DFT results

According to r2SCAN-D4//PBE0-D3(BJ), the gas-phase reaction WO2Cl2 + H2O → WO2Cl(OH) + HCl (remark: not checked against measurements; the barrier from the reactants' complex may be much higher) has a HTS − ΣH(separated reactants) at 298 K, one step of 30.6 kJ mol⁻¹.
According to ωB97M(2)//PBE0-D3(BJ), the gas-phase reaction TeH(NHtBu) → Te + tBuNH2 (remark: not checked against measurements; the products need a change of spin) has a one-step enthalpic barrier at 298 K of 141.6 kJ mol⁻¹.
At the optB88-vdW//PBE0-D3(BJ) level, the gas-phase reaction SiF(CH3)3 → SiF(CH2)(CH3) + CH4 (remark: the same calculation in ωB97M-V missed its lab check on main-group barriers) shows an enthalpy barrier at 298 K for one step of 344.3 kJ mol⁻¹.
At the ωB97M-V//PBE0-D3(BJ) level, the gas-phase reaction SiI3N(C(CH3)(NCH(CH3)2))(CH(CH3)2) → CH3CH(CH3)NC(CH3)NC(CH3)CH3 + SiHI3 (remark: this method missed its lab check on main-group barriers) shows an enthalpy barrier at 298 K for one step of 210.0 kJ mol⁻¹.
According to PW6B95-D3(BJ)//ωB97X-D3(BJ), the gas-phase abstraction Hf(N(CH3)2)4 + H → Hf(CH3NCH2)(N(CH3)2)3 + H2 (remark: the same calculation in ωB97M-V missed its lab check on activation energies) has a H(TS) − H(separated reactants) at 298 K on the doublet (S = 1/2) surface of -1.2 kJ mol⁻¹.
According to r2SCAN-D4//PBE0-D3(BJ), the gas-phase reaction Nb(NtBu)(OiPr)3 → Nb(NtBu)(OH)(OiPr)2 + propene (remark: not checked against measurements) has a one-step enthalpic barrier at 298 K of 239.9 kJ mol⁻¹.
According to PW6B95-D3(BJ)//ωB97X-D3(BJ), the vapor-phase ligand metathesis of SiH2I2 with BH3 giving SiH3I and BH2I (remark: not checked against measurements) has a ΔH‡(298 K) relative to separated reactants on the singlet surface of 22.8 kJ mol⁻¹.
According to CCSD(T)//PBE0-D3(BJ), the gas-phase reaction Co(MeCp)(cod) + NH3 → Co(NH2)(cod) + MeCpH (cod: 1,5-cyclooctadiene) (remark: not checked against measurements; the saddle lies below the separated products; the products need a change of spin; the barrier from the reactants' complex may be much higher) has a HTS − ΣH(separated reactants) at 298 K, one step of 227.5 kJ mol⁻¹.
According to PBE0-D3(BJ), the gas-phase reaction AlCl2(NHtBu) → AlCl2(NH2) + Me2C=CH2 (remark: not checked against measurements) has a one-step enthalpic barrier at 298 K of 289.7 kJ mol⁻¹ and a ΔS^‡ for one step at 298 K, 1 bar of 17 J/(mol K).
According to PBE0-D3(BJ), the gas-phase reaction BCl3 + HF → BFCl2 + HCl (remark: not checked against measurements; the barrier from the reactants' complex may be much higher) has a HTS − ΣH(separated reactants) at 298 K, one step of 54.2 kJ mol⁻¹ and an activation entropy at 298 K and 1 bar for a single step, relative to separated reactants of -135 J/(mol K).
At the optB88-vdW//PBE0-D3(BJ) level, the gas-phase reaction AlH2Cp → AlH + CpH (remark: the same calculation in ωB97M-V missed its lab check on main-group barriers; the saddle lies below the separated products; a bond opens before this saddle, over an unknown barrier) shows an enthalpy barrier at 298 K for one step of 185.8 kJ mol⁻¹.
At the CCSD(T)//PBE0-D3(BJ) level, the gas-phase reaction GeH3(NMe2) → GeH2 + HNMe2 (remark: not checked against measurements) shows a one-step enthalpic barrier at 298 K of 216.1 kJ mol⁻¹.
According to r2SCAN-D4//PBE0-D3(BJ), the gas-phase reaction TiCl3(O2CH) → TiHCl3 + CO2 (remark: not checked against measurements) has a one-step enthalpic barrier at 298 K of 146.5 kJ mol⁻¹.
At the ωB97M-V//PBE0-D3(BJ) level, the gas-phase reaction InCl2(NMe2) → InHCl2 + MeN=CH2 (remark: not checked against measurements) shows a one-step enthalpic barrier at 298 K of 162.1 kJ mol⁻¹, a ΔG^‡ for one step at 298 K, 1 bar of 163 kJ mol⁻¹, a ΔG^‡ for one step at 500 K, 1 bar of 162 kJ mol⁻¹ and a ΔG^‡ for one step at 700 K, 1 bar of 161 kJ mol⁻¹.
According to ωB97M(2)//PBE0-D3(BJ), the gas-phase reaction CrCp2 + H2O → CrCp(OH) + CpH (remark: not checked against measurements; a ground state's spin is unsure; the products need a change of spin; the barrier from the reactants' complex may be much higher) has a HTS − ΣH(separated reactants) at 298 K, one step of 152.3 kJ mol⁻¹.
At the ωB97M-V//PBE0-D3(BJ) level, the gas-phase reaction Hf(MeCp)(NMe2)3 → Hf(MeCp)H(NMe2)2 + MeN=CH2 (remark: not checked against measurements) shows a one-step enthalpic barrier at 298 K of 187.4 kJ mol⁻¹, a ΔG^‡ for one step at 298 K, 1 bar of 195 kJ mol⁻¹, a ΔG^‡ for one step at 500 K, 1 bar of 198 kJ mol⁻¹ and a ΔG^‡ for one step at 700 K, 1 bar of 202 kJ mol⁻¹.
At the r2SCAN-D4//ωB97X-D3(BJ) level, the gas-phase reaction Al(CH3CH(CH3)O)(CH3)2 + HOSiH2OSiH2OH → Al(OSiH2OSiH2OH)(CH3CH(CH3)O)(CH3) + CH4 (second reactant: a molecular model of a pair of neighbouring silanols; surface modeled: silica) (remark: not checked against measurements; a proton relay through the neighboring OH wasn't searched, and can be far lower) shows a ΔH‡(298 K) relative to separated reactants on the singlet surface of -75.1 kJ mol⁻¹.
According to RPBE//PBE0-D3(BJ), the gas-phase reaction Mo(acac)3 → Mo(acac)2(CH3) + CH3C(O)CHCO (acac: acetylacetonate) (remark: the same calculation in ωB97M-V missed its lab check on main-group barriers; a bond opens before this saddle, over an unknown barrier) has an enthalpy barrier at 298 K for one step of 237.0 kJ mol⁻¹.
According to r2SCAN-D4//PBE0-D3(BJ), the gas-phase reaction Nb(NEt2)5 → NbH(NEt2)4 + EtN=CHMe (remark: not checked against measurements) has a one-step enthalpic barrier at 298 K of 135.3 kJ mol⁻¹.
According to PBE0-D3(BJ), the gas-phase reaction Si(NHMe)(NMe2)3 → SiH(NMe2)3 + HN=CH2 (remark: not checked against measurements) has a one-step enthalpic barrier at 298 K of 320.7 kJ mol⁻¹ and a ΔS^‡ for one step at 298 K, 1 bar of -25 J/(mol K).
At the ωB97M-V//ωB97X-D3(BJ) level, the protolytic elimination of C2H6 from Ga(C2H5)3 + N2H4 to form Ga(NH2NH)(C2H5)2 in the gas phase (remark: this method missed its lab check on activation energies) shows a ΔH‡(298 K) relative to separated reactants on the singlet surface of 60.2 kJ mol⁻¹.
At the PBE0-D3(BJ)//ωB97X-D3(BJ) level, the gas-phase reaction HfI4 + SiH3NHSiH3 → Hf(N(SiH3)2)I3 + HI (second reactant: a molecular model of an imide bridge; surface modeled: silicon nitride) (remark: not checked against measurements; another of the model's groups binds in the highest saddle, which may lie too low) shows a ΔH‡(298 K) relative to separated reactants on the singlet surface of 51.9 kJ mol⁻¹.
At the r2SCAN-D4//PBE0-D3(BJ) level, the gas-phase reaction Sc(MeCp)3 + NH3 → Sc(MeCp)2(NH2) + MeCpH (remark: not checked against measurements; the saddle lies below the separated products; the barrier from the reactants' complex may be much higher) shows a HTS − ΣH(separated reactants) at 298 K, one step of 5.7 kJ mol⁻¹.
According to ωB97M(2)//PBE0-D3(BJ), the gas-phase reaction Zr(NEtMe)4 + NH3 → Zr(NH2)(NEtMe)3 + HNEtMe (remark: not checked against measurements; the barrier from the reactants' complex may be much higher) has a HTS − ΣH(separated reactants) at 298 K, one step of 15.1 kJ mol⁻¹.